Computed values

Task: estimate the GW (G₀W₀@r²SCAN) result for tetragonal Li2BaSnS4 (space group I-42m) (start: r²SCAN).
Answer: computed bandgap energy 4.33 eV
Experiment gives Li2BaSnS4 (I-42m) a band gap of 3.07 eV (tetragonal).

Task: estimate the r2SCAN result for cubic RbKO (space group P-43m) (remark: without LO-TO splitting).
Answer: ω_max(Γ) 299 cm^-1